At the r²SCAN+rVV10 level, Au2(Se2O5)(SeO3)2 (C2/c) shows an enthalpy of formation of -0.61 eV atom⁻¹.
At the r2SCAN meta-GGA level, trigonal Ba2 Sb2 Sr1 (P3m1) shows an enthalpy of formation of -1.26 eV atom⁻¹.
At the r2SCAN meta-GGA level, orthorhombic Al3 Gd2 Ge4 (Cmce) shows an enthalpy of formation of -0.47 eV atom⁻¹.
At the DFT (PBE) level, hexagonal ordered W0.5Mo0.5C (P63/mmc) shows an enthalpy of formation of -0.03 eV atom⁻¹.
At the r²SCAN+rVV10 level, CrNbVO6 (C2) shows an enthalpy of formation of -2.64 eV atom⁻¹.
At the r2SCAN meta-GGA level, orthorhombic Cu1 Mg2 Sm1 (Cmcm) shows an enthalpy of formation of -0.17 eV atom⁻¹.
At the r²SCAN+rVV10 level, monoclinic Cs1 Ga1 Sn1 Te4 (P2) shows an enthalpy of formation of -0.51 eV atom⁻¹.
At the r²SCANh level, Ca6GaN5 (P63/mcm) shows an enthalpy of formation of -0.96 eV atom⁻¹.